First-principles data

crystal & symmetry & method & result \\
\hline
CaLuAuTe3 & No. 11 & r2SCAN+rVV10 & mean Bader basin volume (Ca) 14.9 Å³; mean Bader basin volume (Lu) 15.3 Å³; mean Bader basin volume (Au) 23.7 Å³; mean Bader basin volume (Te) 38.9 Å³ \\
TmCd3 & No. 63 & r2SCAN & formation energy -0.30 eV per atom \\